Calculated properties

DFT (r2SCAN) run on KCaAs in #129, neutral V_K defect, 24-atom host supercell, chemical potentials taken from the elemental phases finished: formation energy E_f = 2.28 eV